DFT results

## chalcopyrite CdGeP2 (I-42d)
HSEsol results
ΔEf: -0.15 eV atom⁻¹
measured: formation enthalpy = -97.2 kJ/mol

## ScRhBi (P-62c)
HSE results
calculated energy gap: 0.00 eV

## B2SeS2 (P2_1/m)
r2SCAN+rVV10 results
density: 2.50 g/cm3
decomposition energy (negative if stable): 41 meV/atom
cohesive energy per atom: 4.64 eV atom⁻¹

## Cs2Hg3Te2O10 (C2/m)
r²SCAN results
ΔEf: -0.99 eV atom⁻¹

## CsFeO(SeO3) (P21)
GGA-PBE results
density: 3.37 g/cm3
decomposition energy (negative if stable): -23 meV/atom
cohesive energy per atom: 4.23 eV atom⁻¹

## vysotskite (PdS) (P4_2/m)
r2SCAN+rVV10 results
ΔEf: -0.47 eV atom⁻¹
measured: formation enthalpy = -75 kJ/mol

## EuSbO4 (C2/c)
r²SCAN results
shear modulus μ: 75 GPa
Young's modulus (Y): 191 GPa

## IrTeBr (P3m1)
r2SCAN+D4 results
net magnetic moment μ: 0.00 μ_B/atom

## BaCo2OS2 (Pmmn)
r²SCAN results
volume per atom: 20.3 Å^3/atom

## Na2LiSn (F-43m)
GGA-PBEsol results
density: 2.99 g/cm3
electronic density of states at the Fermi level N(EF): 0.54 per eV per atom

## CdCr2TiO6 (R3)
r2SCAN+U results
largest atom-resolved magnetic moment: 2.44 Bohr magnetons
saturation magnetization: 0.00 T
energy of the lowest non-ferromagnetic order relative to the ferromagnetic state: -8 meV per magnetic atom

## Rb2WSe4 (Pnma)
r2SCAN+rVV10 results
density: 4.83 g/cm3
decomposition energy (negative if stable): -80 meV/atom
cohesive energy per atom: 3.96 eV atom⁻¹